NbWO5 [I4mm] (on the lattice of ZrWO5) was studied in GGA-PBEsol, where its mean distance to the nearest neighbour equals 1.909 Å and its mean distance from the Nb site to its 5 nearest neighbours equals 1.972 Å. Within GGA-PBE, CdTaO3 [Pm-3m] (on the lattice of HgTaO3) is found to have a mean distance to the nearest neighbour of 2.188 Å and a mean distance from the Cd site to its 12 nearest neighbours of 2.858 Å. An atomically thin sheet of GeTe (germanium(II) telluride) was studied in GGA-PBEsol, where its mean distance to the nearest neighbour equals 2.701 Å, its height between the outermost atoms equals 3.036 Å, its lattice constant a equals 4.176 Å, its lattice constant b equals 4.245 Å and its mean distance from the Te site to its 3 nearest neighbours equals 2.808 Å. An atomically thin sheet of VMo3SeTe7 was studied in PBE+D3(BJ), where its mean distance to the nearest neighbour equals 2.689 Å, its height between the outermost atoms equals 10.54 Å, its lattice constant a equals 3.385 Å, its lattice constant b equals 6.248 Å and its mean distance from the V site to its 8 nearest neighbours equals 2.729 Å.